* moly disilicide (MoSi2) (space group I4/mmm), freestanding (110) thin film (t = 1.13 nm), slab of 5 atomic layers, ordered O adlayer (5.6 atoms/nm²) on the top surface: PBEsol on rescaled r2SCAN geometries (remark: not checked against measurements) adsorption energy per O atom (against ½ O2, negative if bound, without zero-point energy) -3.25 eV
* Al3Sc (space group Pm-3m), free-standing 0.71 nm thick (111) film, 3 atomic layers, with 3.5 O atoms/nm² adsorbed in an ordered layer on the top face: RPBE on rescaled r2SCAN geometries (remark: not checked against measurements) adsorption energy per O atom (against ½ O2, negative if bound, without zero-point energy) -4.26 eV